Computed values

1. AcKO4Si in Pnma: r2SCAN meta-GGA magnetization M 0.0 Bohr magnetons per atom
2. PbS2Sn in Pm: vdW-DF3-opt2 magnetization M 0.0 Bohr magnetons per atom
3. B6ErHoW in Pbam: r2SCAN+rVV10 (remark: 4f moments left out) magnetization M 0.0 Bohr magnetons per atom
4. GaGe7Nb8Rh8 in F-43m: r2SCAN meta-GGA magnetization M 0.0 Bohr magnetons per atom
5. Al2N4SiZn in I-42m: HSE06 hybrid DFT magnetization M 0.0 Bohr magnetons per atom
6. Al2Be4O7 in C2221: r2SCAN meta-GGA magnetization M 0.0 Bohr magnetons per atom
7. W5Re2O22 in P-1: r2SCAN+U+rVV10 magnetization M 0.0 Bohr magnetons per atom
8. ordered Ba0.5Ca0.5H2 in P21/m: r2SCAN meta-GGA magnetization M 0.0 Bohr magnetons per atom
9. F5InSn in C2/c: HSEsol magnetization M 0.0 Bohr magnetons per atom
10. tellurobismuthite (Bi2Te3): r2SCAN+D4 magnetization M 0.0 Bohr magnetons per atom
11. Ba3Sr3ScInIr2O12 in R32: r2SCAN meta-GGA magnetization M 0.0 Bohr magnetons per atom
12. KPt6Y2 in P-3m1: r2SCAN meta-GGA magnetization M 0.0 Bohr magnetons per atom
13. ordered In0.2Ga0.8N in P3m1: r2SCAN meta-GGA magnetization M 0.0 Bohr magnetons per atom
14. I3KP2Sr4 in R-3m: r2SCAN meta-GGA magnetization M 0.0 Bohr magnetons per atom
15. Nd2O2Te in I4/mmm: r2SCAN meta-GGA (remark: 4f moments left out) magnetization M 0.0 Bohr magnetons per atom
16. B3Ba5KO9Po in I4/mcm: HSE06 hybrid DFT magnetization M 0.0 Bohr magnetons per atom